{"formula": "KBiSTe", "sg": "R3m, no. 160", "case": "phosphorus on the tellurium site, 1 out of 7", "xc": "DFT-PBEsol", "net magnetic moment of the simulation cell (spin only) [μB]": 0.923, "maximum spin magnetic moment on a single atom [μB]": 0.091}
{"formula": "Sc5Fe", "sg": "C2/m, no. 12", "xc": "r²SCAN+rVV10", "ΔH_f [eV per atom]": 0.04}
{"formula": "Sc8C3Se3O", "sg": "R-3m, no. 166", "case": "nitrogen on the carbon site, 1 out of 6", "xc": "DFT-HSE06", "ΔE_sub [eV]": -1.78}
{"formula": "NaNpCO5", "sg": "Pmn2_1, no. 31", "xc": "PBEsol+U", "maximum spin magnetic moment on a single atom [μB]": 1.540}